First-principles data

hexagonal NaNbTe2 in No. 194, temperature: 300, doping: 20 by r2SCAN's bands with HSE06's correction to the gap (with spin-orbit coupling) -> computed bandgap including spin-orbit coupling (negative if the bands overlap) 0.86 eV